Simulation summary

Formula  System  Method  Remark  Result
the reaction NiCp(NO)* → Ni(NO)* + (Cp)* on Al/Ni-terminated NiAl(110) precovered with 6.4 CH3 per nm²  0.94 nm² cell  harmonic transition-state theory on RPBE//rev-vdW-DF2  a lower path may have been missed; only an estimate, as no saddle converged; may be too fast, as any rise to the separated fragments isn't counted; the reactant is unbound in this method, so this means little  log10(k$_{f}$/s⁻¹) at 200 °C -3.3; log10(k$_{f}$/s⁻¹) at 300 °C 0.0; log10(k$_{f}$/s⁻¹) at 400 °C 2.3
COOH adsorbed on Ir(111) precovered with 3.9 CO per nm²  1.03 nm² cell  rev-vdW-DF2  this method missed its lab check on clean surfaces  formation energy referenced to gas-phase H$_{2}$O, CH$_{4}$ and H$_{2}$ 1.20 eV; adsorption energy difference from the bare surface (positive if weaker) 0.18 eV